1. ZrPd5In [P4/mmm]: SG4 bulk modulus 152 GPa
2. BaLa$_2$PdO$_5$ [P4/mbm]: SevenNet-0 (machine-learned potential) bulk modulus 109 GPa
3. Ni [R$\bar{3}$m]: DFT (PBEsol) bulk modulus 229 GPa; vs measured: Ni (fcc, Fm-3m): bulk modulus = 186 GPa
4. Li2CdSiSe3Te [Cm], at 0.5 GPa: SevenNet-l3i5 (machine-learned potential) bulk modulus 33 GPa
5. Sr2CdAg4Ga3 [P-4m2]: PET-OMAD-S (machine-learned potential) bulk modulus 58 GPa
6. Ti3HfO [Pm-3m]: SevenNet-0 (machine-learned potential) bulk modulus 172 GPa
7. LuGaSn$_2$ [P4/nmm]: DFT (PBEsol) bulk modulus 68 GPa
8. Ag7Al [Fm-3m]: hybrid DFT (HSE06) bulk modulus 95 GPa